Simulation summary

Task: estimate the RPBE//r2SCAN+rVV10 result for the reaction La-O-H* + ZnEt2 → La-O-ZnEt* + C2H6 (next cycle's ligand exchange; following O-H* + LaCp3 → O-La(C5H5)2* + CpH and then O-La(C5H5)2* + H2O → O-La(C5H5)(OH)* + CpH and then O-La(C5H5)(OH)* + H2O → O-La(OH)2* + CpH; the grafted La is bonded to two O and two OH of the surface) on α-cristobalite SiO2(101) with 4.9 single silanols per nm² (1.63 nm² cell) (remark: r2SCAN+rVV10 missed its lab check on barriers; a higher saddle may lie on the way; the starting surface has a lower form).
Answer: E_TS relative to the separated reactants 0.04 eV and backward activation energy from the adsorbed product complex 1.53 eV